First-principles data

Compound; Space group; Case; Theory; Remark; Result
Ag6Sn7Ge3P12; R3; -; r²SCAN; -; bulk modulus 62 GPa
BaScSb; P4/nmm; -; r²SCAN+rVV10, from the Fermi surface; -; direction-averaged plasma frequency 1.75 eV
Sc3CoC4; Immm; -; r²SCAN; the magnetic order is undecided; net magnetization 0.00 μB/atom
Be₃CoSc₂; No. 166; -; r²SCAN; -; volume 12.9 Å^3/atom
BiSrKTeO₆; No. 2; temperature: 300, bands: hse06, carriers: holes, doping: 19; perturbation theory (r²SCAN); -; ion-clamped dielectric constant passed to AMSET 4.7
Pd₃Ni₂; No. 129; -; r²SCAN; -; formation enthalpy -0.01 eV/atom
KBC5; P-6m2; -; HSE06; -; net magnetization 0.00 μB/atom
Bi₂CaSr₂; No. 62; temperature: 300; Boltzmann equation in PET-MAD, on a structure that the potential relaxed and DFT didn't; -; "coherence (tunnelling) conductivity normalised to total κ_L at 300 K (BTE, MLIP force constants) 20.00 %; fraction of the scattering of heat-carrying phonons arising from four-phonon (4ph) processes at 300 K in a Boltzmann transport calculation with a machine learning interatomic potential (MLIP) 10.0 %; phonon mean-free-path at a normalised accumulated thermal conductivity of 0.5 at 300 K (Peierls–Boltzmann equation, ML interatomic potential) 11.9 nm; aa component of the lattice thermal conductivity tensor at 300 K (phonon Boltzmann equation, ML interatomic potential) 0.57 W/m-K; MLIP-based phonon thermal conductivity in the b direction at 300 K from Boltzmann transport theory 0.90 W/m-K; lattice thermal conductivity along the c axis at 300 K (BTE, MLIP) 0.50 W/m-K"
AlCdSiAs₃; No. 144; -; r²SCAN; -; bulk modulus 69 GPa
gamma'-MoC; No. 194; -; r²SCAN+rVV10; -; "mean interband contribution to Im ε between 800 and 2500 nm 57.3; average C_abs/V of a small sphere in water (λ = 700–1350 nm) 3.2 μm² per μm³; average C_abs/V of a small sphere in water (λ = 400–700 nm) 11.9 μm² per μm³"
ordered CsRb₀.₅K₀.₅HfMoN₄(111̄) surface; No. 4; -; r²SCAN; may be polar; surface formation energy 1.10 J/m2
ordered Mg₀.₆₂₅Zn₀.₃₇₅Se₂; No. 148; -; HSE06; -; theoretical smallest direct gap 2.48 eV
Mn₃Ca₂O₈; No. 166; -; HSE06; -; formation enthalpy -2.18 eV/atom
AlFe₄Si₃; No. 123; -; phonons alone in r²SCAN, at 300 K; -; "electronic mean free path ℓ at T = 300 K from r²SCAN, with any spin–orbit coupling correction included 41.6 nm; intrinsic (phonon-limited) resistivity ρ at 300 K 4.19 micro-ohm cm"
Ag3Au3Ge4Si6P12; R3m; (0001) surface; r²SCAN; may be polar; surface formation energy 1.06 J/m2
AuZnCuSiTe₄; No. 82; -; Boltzmann equation in r²SCAN+rVV10; -; "relative coherence contribution to the lattice thermal conductivity at 300 K (BTE, r2SCAN) 6.53 %; ratio of maximum to minimum directional lattice thermal conductivity at 300 K from the Boltzmann transport equation with the r2SCAN functional 1.33; minimum principal component of κ_ph(300 K) from the BTE at the r²SCAN level 1.27 W/m-K; average phonon linewidth-to-frequency ratio at 300 K from the Boltzmann transport equation with r2SCAN 3.63 %; average κ_L at 300 K (BTE, r2SCAN) 1.54 W/m-K"
Hf2Ta2C3Se2; P-3m1; -; r²SCAN+rVV10; -; "D_calc 11.13 g/cc; energy above the convex hull of competing phases 134 meV/atom; cohesive energy E_c 7.48 eV/atom; N(E_F) 0.31 per eV per atom"
Ti5CN4; I4/m; spin-orbit: if heavy; linear response in r²SCAN; -; total EPC strength 0.60
InRbCsSb₂; No. 62; -; r²SCAN+rVV10; -; r2SCAN Boltzmann-transport lattice thermal conductivity κ_l along the best-conducting direction at 300 K 0.41 W/m-K
CsNd2Br7; Cmc21; -; r²SCAN; -; "D_calc 4.35 g/cc; energy above the convex hull of competing phases 16 meV/atom"
GaBeAsTe; No. 33; -; r²SCAN+rVV10; -; bulk modulus 65 GPa
Sc₅SiS₄(310) surface; No. 87; -; r²SCAN; -; surface formation energy 0.70 J/m2
RuAsSe; P21/c; (001) surface; r²SCAN+rVV10; -; surface formation energy 1.35 J/m2
NbKO₂F; No. 123; -; r²SCAN; -; "spin polarization P of the electric current (P < 0 for minority spin) 0.00 %; minimum directional plasma frequency 0.13 eV; maximum plasma frequency over all directions 4.46 eV; electron mean free path–resistivity product λρ_0 25.9 10⁻¹⁶ Ω m²; ρλ along the best axis 17.3 10⁻¹⁶ Ω m²; rms electron velocity at the Fermi level 6.83 10⁵ m/s"
Zn2PtO4; P4122; temperature: 300; Boltzmann equation in the hybrid HSE06; -; "direction-averaged lattice thermal conductivity κ_lat at 300 K from the HSE06 phonon BTE 19.72 W/m-K; HSE06-BTE phonon thermal conductivity at 300 K, minimised over all directions 18.91 W/m-K; HSE06 Boltzmann-transport lattice thermal conductivity anisotropy (highest/lowest direction) at 300 K 1.13; mean relative phonon linewidth at 300 K (BTE, HSE06) 1.47 %; relative coherence contribution to the lattice thermal conductivity at 300 K (BTE, HSE06) 1.84 %"
Bi₃La₁₉Ba₅S₂₉; No. 1; gap: HSE06, wavelength: 248, period: 100, width: 30, height: 150; Meep, on r²SCAN with the gap of HSE06; -; "wire-grid polarizer extinction ratio at 248 nm 51.3 dB; WGP transmittance at 248 nm 41 %"
CuPrO₂; No. 166; -; HSE06; 4f levels left out; theoretical smallest direct gap 3.81 eV
Ni2GaO4; Imma; -; r²SCAN; -; formation enthalpy -1.47 eV/atom
Cu₃Li₃As₂S₈; No. 81; -; r²SCAN; -; formation enthalpy -0.61 eV/atom
Be₃Li₃As₂P; No. 63; -; r²SCAN; -; "D_calc 2.79 g/cc; energy above the convex hull of competing phases 32 meV/atom; cohesive energy E_c 3.38 eV/atom"
Cs2(NO3)I; Pnma; (210) surface; r²SCAN; -; surface formation energy 0.14 J/m2
PdZnO₂; No. 131; temperature: 900, bands: hse06, carriers: electrons, doping: 19; r²SCAN's bands fitted to HSE06's (with spin-orbit coupling); -; SOC-included HSE06 gap of the input bands 2.02 eV